K2PbBr6 (P4/mnc, #128) by DFT (PBE) -> formation energy -1.1 eV per atom
CsRbSnBr6 (F-43m, #216) by PBE+D3(BJ) -> lowest optical phonon at the zone centre (negative if imaginary) 19.14 cm⁻¹
Ag2PbGeTe4 (Ama2), -0.8% biaxial strain in the (001) plane by AM05 -> mean electron effective mass 0.35 electron masses
PbFCl (P63/mmc), -1% uniaxial strain along [0001] by DFT (PBE) -> mean electron effective mass 0.61 electron masses
SnSi4Ge5 (Imm2, #44), sheared by +3% between the [001] and [100] axes by DFT (PBE) -> energy relative to the unstrained cell 3.916 meV/atom, shear stress 1.794 GPa
Ti3ZrN4 (C2/m, #12) by r2SCAN meta-GGA -> density 5.911 g/cm³, mean distance to the nearest neighbour 2.112 Å, lattice constant a 10.16 Å, lattice constant b 3.064 Å, lattice constant c 5.332 Å, β of the conventional cell 99.95 °
WMoSi4 (Cmmm), +3% biaxial strain in the (100) plane, other dimensions held by DFT-LDA -> energy relative to the unstrained cell 41.69 meV/atom, mean in-plane stress, positive in tension 15.65 GPa
TaNbS5 (Pmm2, #25) by HSE06@PBE -> computed band gap 1.9 eV